Computed values

formula, symmetry, theory, density of states N(E) averaged over approximately EF ± 0.2 eV [states/eV per atom], Voigt–Reuss–Hill shear modulus [GPa], VRH Young's modulus [GPa], elastic modulus C11 [GPa], elastic modulus C12 [GPa], elastic modulus C13 [GPa]
SrTaIr2Al, I-4m2, DFT (PBEsol), 0.769, 40.03, 109.5, 177.0, 114.8, 115.8